Computed values

rubidium telluride (RbTe) in Pbam, no. 55, neutral tellurium-site vacancy, 32-site supercell, μ_Te at the Te-rich limit; r2SCAN; formation energy: 1.04 eV
ZnTiNb2O8 in P2, neutral Ti-on-Nb antisite (4-fold site), 24-atom cell, from the pure elements; mBEEF (remark: doubtful: it includes the strain energy of another functional's geometry); formation energy: 1.54 eV
SrRhAuGa2 in P4/nmm, neutral Rh-on-Au antisite, 30-atom cell, from the pure elements; HSE06 (remark: doubtful: it includes the strain energy of another functional's geometry); formation energy: -0.39 eV
SnSi7C2Ge6 in Imm2, no. 44, neutral silicon-site vacancy (next to 2 C and 2 Ge), 32-atom simulation cell, with respect to the elemental phases; N12 (remark: doubtful: it includes the strain energy of another functional's geometry); formation energy: -0.35 eV
Si2Te3, neutral silicon-site vacancy (4-fold site) in a sheet, 30-site supercell, μ_Si at the Si-rich limit; HSE06 (remark: doubtful: it includes the strain energy of another functional's geometry); formation energy: 0.44 eV
BaSrPd2Ga2 in P-3m1, neutral Ba interstitial, 24-atom cell, from the pure elements; r2SCAN+SOC (remark: doubtful: it includes the strain energy of another functional's geometry); formation energy: 1.93 eV
lanthanum zirconium nickel boride (LaZrNi8B2) in P6/mmm, no. 191, neutral boron-site vacancy, 36-atom simulation cell, with respect to the elemental phases; PBEsol; formation energy: 1.17 eV
ZrNbSi2As2 in P4mm, no. 99, neutral niobium-site vacancy, 24-atom simulation cell, with respect to the elemental phases; PBEsol; formation energy: 4.07 eV
ordered Ge0.5Si0.5O2 in I41md, no. 109, neutral hydrogen at an interstitial site, 48-atom simulation cell, with respect to the elemental phases; optB88-vdW (remark: doubtful: it includes the strain energy of another functional's geometry); formation energy: 3.27 eV
GaAl3P3As in Cm, no. 8, neutral copper at an interstitial site, 32-atom simulation cell, with respect to the elemental phases; r2SCAN+rVV10; formation energy: 2.17 eV
Hf4ZrS6Se4 in P3m1, neutral Zr-on-Hf antisite (site 2 of 4), 45-atom cell, from the pure elements; LDA (remark: doubtful: it includes the strain energy of another functional's geometry); formation energy: -0.04 eV
Sr2Pd4AuGa3 in P-4m2, neutral Pd vacancy (site 1 of 3), 30-atom cell, from the pure elements; r2SCAN+SOC (remark: doubtful: it includes the strain energy of another functional's geometry); formation energy: 1.48 eV
La8Ge5Bi in I-4, no. 82, neutral lanthanum-site vacancy (10-fold site), 28-atom simulation cell, with respect to the elemental phases; SevenNet-0 (machine-learned potential); formation energy: 1.69 eV
intermetallic V5Cr in P63/mmc, no. 194, neutral vanadium-site vacancy (16-fold site), 36-site supercell, μ_V at the V-rich limit; HSE06 (remark: doubtful: it includes the strain energy of another functional's geometry); formation energy: 5.97 eV
ZrRhZnIn in F-43m, neutral Rh vacancy, 32-atom cell, from the pure elements; HSE06 (remark: doubtful: it includes the strain energy of another functional's geometry); formation energy: 2.55 eV
Ge11C in C2, no. 5, neutral germanium self-interstitial, 24-site supercell, μ_Ge at the Ge-rich limit; mBEEF (remark: doubtful: it includes the strain energy of another functional's geometry); formation energy: 1.19 eV